Simulation summary

monoclinic HfO₂ in No. 14, Tc-on-Hf substitution, total magnetic moment 1 μB for q = +2 and 2 μB for q = +1; HSE06 + one-dimensional multiphonon theory (remark: the host also self-traps holes; such values missed their lab check badly, and real capture can be far faster); hole trapping cross-section at 300 K, direct multiphonon mechanism, trap charge +1 before capture 1.2e-18 cm²; hole trapping cross-section at 150 K, direct multiphonon mechanism, trap charge +1 before capture 1.8e-19 cm²; hole trapping cross-section at 450 K, direct multiphonon mechanism, trap charge +1 before capture 2.7e-18 cm²; C_p (300 K, direct multiphonon capture, defect charge q = +1 before capture) 8.1e-12 cm³/s; E_a of the hole-capture cross-section σ_p(T) around 300 K (initial charge state q = +1) 0.06 eV